First-principles data

MgV$_{2}$Rh$_{3}$ (P4/mmm) / HISS / lowest optical-branch frequency at the BZ center (negative for an imaginary mode): 62.10 cm-1